{"formula": "ordered HgSe0.5Te0.5", "sg": "R-3m", "xc": "PBEsol", "N(E) within ~0.2 eV of EF [states/eV per atom]": 0.600, "average electron speed at the Fermi level [10⁵ m/s]": 6.261}
{"formula": "GeSe8SiSn2", "sg": "Pmmm", "xc": "PBEsol", "average volume per atom [Å³/atom]": 25}
{"formula": "CS2Ti2", "sg": "I4/mmm", "xc": "LDA", "heat of formation [eV/atom]": -0.8}
{"formula": "ordered W0.5Mo0.5N", "sg": "P-3m1", "xc": "MACE-MPA-0 (machine-learned potential)", "incompressibility [GPa]": 451}
{"formula": "CNb", "sg": "Fm-3m", "case": "at the lattice parameters of VC", "experiment": "unstrained CNb (cubic, Fm-3m): shear modulus = 200 GPa (293 K), Young's modulus = 500 GPa (300 to 700 K)", "xc": "PBE", "N(E) within ~0.2 eV of EF [states/eV per atom]": 0.293, "average electron speed at the Fermi level [10⁵ m/s]": 9.454, "isotropic shear modulus μ (Hill approximation) [GPa]": 351.4, "Hill Young's modulus EH [GPa]": 903.7, "c11 [GPa]": 1566, "c12 [GPa]": 272.6}
{"formula": "I3P3Zr2", "sg": "Pm", "xc": "r2SCAN+D3(BJ)", "average volume per atom [Å³/atom]": 27}
{"formula": "AgGe2La2Pt", "sg": "P-6m2", "xc": "PET-OMAD-S (machine-learned potential)", "isotropic shear modulus μ (Hill approximation) [GPa]": 33.40, "Hill Young's modulus EH [GPa]": 87.76, "c11 [GPa]": 164.4, "c12 [GPa]": 79.80, "c13 [GPa]": 60.37, "c33 [GPa]": 69.48}
{"formula": "CN2NbRu2", "sg": "Pm", "xc": "rVV10", "average volume per atom [Å³/atom]": 11}
{"formula": "ordered GaAs0.25P0.75", "sg": "P-43m", "case": "-1.2% uniaxial strain parallel to [110]", "xc": "PBE", "calculated minimum direct energy gap [eV]": 1.127}
{"formula": "ordered Ge0.7Si0.3", "sg": "R3m", "case": "+4.5% uniaxial strain parallel to [0001]", "xc": "GFN1-xTB (tight binding)", "calculated electronic band gap [eV]": 0.0}
{"formula": "ordered NiSi0.25Ge0.75", "sg": "Pmn2_1", "case": "under uniaxial strain of +3% in the [001] direction, other dimensions fixed", "xc": "SCAN", "calculated electronic band gap [eV]": 0.0}
{"formula": "CuGaLa2Ni8", "sg": "P-6m2", "xc": "PBE", "remark": "doubtful", "N(E) within ~0.4 eV of EF [states/eV per atom]": 0.795}
{"formula": "As2In3N", "sg": "I-4m2", "xc": "PBEsol", "incompressibility [GPa]": 72}
{"formula": "Se2Zr", "sg": "P4_2/nmc", "xc": "GFN1-xTB (tight binding)", "average volume per atom [Å³/atom]": 24}
{"formula": "Ge2Ni3Sr", "sg": "P6_3/mmc", "xc": "PBE", "average volume per atom [Å³/atom]": 17}
{"formula": "Al4TaTi", "sg": "Amm2", "xc": "PET-OMAD-S (machine-learned potential)", "heat of formation [eV/atom]": -0.3}
{"formula": "As2GaIn4P3", "sg": "R3m", "xc": "PBEsol", "length of lattice vector a [angstrom]": 4.156, "c [angstrom]": 51.03, "density ρ [g/cc]": 5.037, "mean nearest-neighbor separation [angstrom]": 2.522, "shortest center-to-vertex distance in the As coordination polyhedron [angstrom]": 2.448, "distance from arsenic to the furthest atom in its first coordination sphere [angstrom]": 2.625}
{"formula": "CuAu-ordered Al0.5In0.5As", "sg": "P-4m2", "case": "+1.6% uniaxial strain parallel to [110]", "xc": "PBEsol+D3", "average volume per atom [Å³/atom]": 25}
{"formula": "Bi2CaO6Sn", "sg": "R-3", "case": "-1.5% (0001) biaxial strain", "xc": "WC", "calculated electronic band gap [eV]": 2.6}
{"formula": "LuNaS2", "sg": "R-3m", "case": "+3% uniaxial strain parallel to [1-100]", "xc": "r2SCAN", "calculated electronic band gap [eV]": 2.7}
{"formula": "Hf2NbO8Zr", "sg": "Pmm2", "case": "-2% (001) biaxial strain", "xc": "PBEsol", "remark": "doubtful: the average over energy may be far from the value at the Fermi level itself, and can even change the other way", "N(E) within ~0.4 eV of EF [states/eV per atom]": 0.267}
{"formula": "InBN2", "sg": "Cm", "xc": "PET-OMAD-S (machine-learned potential)", "remark": "doubtful: it includes the strain energy of another functional's geometry", "heat of formation [eV/atom]": -0.1}
{"formula": "InN3ScY", "sg": "Cmmm", "xc": "r2SCAN", "remark": "doubtful: it includes the strain energy of another functional's geometry", "heat of formation [eV/atom]": -1.3}
{"formula": "V2AlC MAX phase", "sg": "P63/mmc", "case": "+2.4% uniaxial strain along [11-20]", "experiment": "unstrained V2AlC (MAX phase, P63/mmc): band gap = 0 eV (a metal, no gap)", "xc": "LAK", "calculated electronic band gap [eV]": 0.0}